Calculated properties

bare α-quartz SiO2(0001) reconstructed with surface Si-O-Si bridges, band of the antisymmetric Si-C stretch of CH3 bonded to Si (mixed with the rock of CH3 bonded to Si; one mode per cell) at the reacting site after the step SiMe3(NMe2) → SiMe3* + NMe2*, 1.4 nm² cell / DFT-PBEsol (remark: not checked against measurements; the product may have lower forms; rough, from few k-points) / in-plane infrared intensity I_x + I_y per cell: 1.4 km/mol
a-InGaZnO4 (6.9 OH/nm²), band of the Hf-O stretch of O bonded to Hf and two Zn (mixed with the Zn-O stretch of O bonded to Hf and two Zn; skeletal bend at Zn bonded to four O; one mode per cell) at the reacting site after the step O-HfCl3* + H2O → O-HfCl2(OH)* + HCl (earlier: HfCl4 binds at O-H and loses Cl as HCl), 1.2 nm² cell / DFT-PBEsol (remark: not checked against measurements; one small patch, and a learned potential made the glass; other bonds also changed, which the equation doesn't show; the product may have lower forms) / infrared intensity I_⊥ (per cell, field perpendicular to the surface plane): 16 km/mol